Calculations on the reaction Si-O + NH3 → Si-NH2 + H-O of one molecule with one Si-O bond in amorphous SiO2 of low density (at one 1.63 Å bond picked as typical, with the attacked Si bonded to 4 O, and the leaving O to 2 Si at an angle of 127° to the bond, in the product) with r²SCAN+rVV10 (remark: the glass is a bond-switching model) yield a distance from the attacked Si to the leaving O of 3.73 Å, a distance from the attacked Si to the molecule's N of 1.73 Å, a distance from the molecule's N to the transferred H of 1.57 Å and a distance from the leaving O to the transferred H of 1.01 Å.
Calculations on the reaction Si-O + H2S → Si-SH + H-O of one molecule with one Si-O bond in Si<sub>36</sub>F<sub>8</sub>O<sub>68</sub> model of FSG (SiOF) containing 7 atom % F (at one typical 1.61 Å bond of the attacked SiO4 unit, leaving O shared by 2 Si with a bond angle of 168°, molecule adjacent prior to reaction) with r²SCAN+rVV10 (remark: the glass is a bond-switching model) yield a distance from the attacked Si to the leaving O of 1.61 Å, a distance from the attacked Si to the molecule's S of 4.06 Å, a distance from the molecule's S to the transferred H of 1.34 Å and a distance from the leaving O to the transferred H of 4.27 Å.
Calculations on the reaction Si-O + CH3OH → Si-OCH3 + H-O of one molecule with one Si-O bond in a-SiOC (9 at.% C, H-free, Si<sub>42</sub>C<sub>10</sub>O<sub>64</sub> supercell) (molecule in place ahead of cleavage of one typical 1.67 Å bond, between the attacked Si center with 3 O and 1 C ligands and a leaving O shared by 2 Si at an angle of 131 degrees) with r²SCAN+rVV10 (remark: the glass is a bond-switching model; other bonds change too) yield a distance from the attacked Si to the leaving O of 1.67 Å, a distance from the attacked Si to the molecule's O of 6.49 Å, a distance from the molecule's O to the transferred H of 0.97 Å and a distance from the leaving O to the transferred H of 5.27 Å.